First-principles data

Compound; Symmetry; Case; Functional; Remark; Smallest-magnitude principal value of the ¹¹⁵In hyperfine tensor [MHz]; Intermediate-magnitude principal value of the ¹¹⁵In hyperfine tensor [MHz]; ¹¹⁵In hyperfine A-tensor eigenvalue with the largest absolute value [MHz]
bixbyite In2O3; Ia-3; vacancy of In, charge +1, spin 1, on the In site with 6 O at a mean 2.19 Å, about C1 symmetry, nucleus: In with 6 O at 2.12 to 2.47 Å, 4.17 Å from the atom with the most spin, mean of 2 alike; HSE06; "a lower, rearranged state exists; the state is in doubt; the isotropic part lacks core polarization"; -15.2; -16.1; -16.4
monoclinic InGaZnO4; P2/m; zinc vacancy defect, Ga and Zn ordered in rows, charge -1, spin 1/2, about Cs symmetry, nucleus: In with 6 O at 2.13 to 2.21 Å, 2.2 Å from the atom with the most spin; HSE06; "this charge is never the stable one; the isotropic part lacks core polarization"; -137; -138; -139
zinc-blende InP; F-43m; interstitial P, charge +2, spin 1/2, about C3v symmetry, nucleus: In with 4 P at 2.54 to 2.63 Å, 3.42 Å from the atom with the most spin, mean of 3 alike; HSE06; "this charge is never the stable one; the isotropic part lacks core polarization"; 76.5; 77.1; 96.1